DFT results

fluorinated monoclinic HfO2(-111), with 18.3 F per nm², reaction Hf* + 4 F* + 3 Hhfac(g) → Hf vacancy + HfF(hfac)3(g) + 3 HF(g) at a top Hf atom (originally bonded to 6 F; already out on the surface, 6.3 Å from its lattice site), in a rebuilt form of the surface, 1.31 nm² cell
functional: r2SCAN+rVV10
remark: this method missed its lab check on which materials etch; the surface has many rebuilt forms, and lower ones may exist; the surface is metastable, as it has a lower form
overall reaction energy, normalised to the number of atoms removed: 1.99 eV